orthorhombic NbAu₅ [Cmmm], (001) biaxial strain, ε∥ = +2%, ε⊥ = 0
functional: r²SCAN
density of states within about 0.2 eV of the Fermi level: 0.796 states/eV per atom
energy relative to the unstrained cell: 13.36 meV/atom
mean in-plane stress, positive in tension: 5.713 GPa

rhombohedral Pb₂LaTaO₆ [R3̄]
functional: r²SCAN
volume: 15.6 Å³ per atom

tetragonal Fe₅CoRh₂ [I4/mmm], -2.25% isotropic strain within the (001) plane
functional: DFT-LDA
density of states within about 0.2 eV of the Fermi level: 1.012 states/eV per atom
spin polarisation near the Fermi level: -37.55 %
largest spin moment on one atom: 2.730 μB
energy relative to the unstrained cell: 9.309 meV/atom
mean in-plane stress, positive in tension: -4.848 GPa

cubic Ca₆Zn₂N [Fm3̄m]
functional: PET-OMat-S (machine-learned potential)
longitudinal speed of sound in a polycrystal: 4.269 km/s
transverse speed of sound in a polycrystal: 2.148 km/s
elastic Debye temperature: 236.7 K

trigonal Sr₃PbHf₂O₉ [P3̄m1]
functional: HSEsol
calculated band gap: 4.66 eV

Na2Mn3Cl8 [R-3m], spins parallel
functional: AM05
net magnetic moment: 1.15 μB per atom

cubic Cs₂NaBiBr₆ [Fm3̄m]
functional: GGA-PBEsol
density: 4.419 g/cm³
mean distance to the nearest neighbour: 3.069 Å
lattice constant a: 11.37 Å
mean distance from the Bi site to its 6 nearest neighbours: 2.828 Å

tetragonal WZnGa₂ [I4̄m2]
functional: BEEF-vdW
lowest optical phonon at the zone centre (negative if imaginary): 65.04 cm⁻¹

cubic Ge₇C [P4̄3m]
functional: GFN1-xTB (tight binding)
Poisson's ratio (Hill average): 0.312
Vickers hardness (empirical estimate): 5.453 GPa
longitudinal speed of sound in a polycrystal: 5.097 km/s
transverse speed of sound in a polycrystal: 2.666 km/s
elastic Debye temperature: 320.5 K

Ca2PdAu3In2 [P3m1], at 2 GPa
functional: r²SCAN+SOC
volume: 21.1 Å³ per atom

orthorhombic MgAsF₅ [Immm]
functional: v2-sregTM
remark: doubtful
hole mass (harmonic mean over directions): 1.945 m_e

NbW3S4Se4 [P-6m2], -3% biaxial strain in the (0001) plane
functional: r²SCAN+D3(BJ)
volume: 18.6 Å³ per atom

tetragonal LiZrPt₂ [P4/mmm], lattice parameters set to LiNbPt₂ values
functional: GGA-PBEsol
remark: doubtful
mean Fermi velocity: 5.846 10⁵ m/s
elastic constant C33: 240.4 GPa

tetragonal Be₂ZnSe₂Te [I4̄m2]
functional: evGW0@r²SCAN
calculated smallest direct gap: 3.570 eV

tetragonal Ni₄PtAl₃ [P4/mmm]
functional: PET-OMat-S (machine-learned potential)
bulk modulus: 177 GPa

monoclinic Al₂GaTe₃ [C2/m]
functional: PET-OMAD-S+D3(BJ) (machine-learned potential)
bulk modulus: 31 GPa